compound & space group & case & method & direction-averaged Drude plasma frequency [eV] & orientation-averaged ρλ product [10⁻¹⁶ Ω m²] \\
\hline
CuCa$_{3}$Sr & Pm$\bar{3}$m & in the unit cell of SrCa$_{3}$Pt & PBEsol & 2.985 & 25.80 \\